Crystal & System & Theory & min. Xe-F distance (centre to ligand) [Å] & Longest centre–ligand distance r$_{max}$(Xe–F) [Å] & θ$_{min}$(F–Xe–F) [°] & Largest F–Xe–F bond angle [°] \\
\hline
gaseous XeF3⁻ & singlet, anion of: xenon trifluoride & ωB97X-D3(BJ) & 1.995 & 2.494 & 73 & 165 \\
gaseous XeF3 & name: xenon trifluoride & ωB97X-D3(BJ) & 1.953 & 2.316 & 90 & 180 \\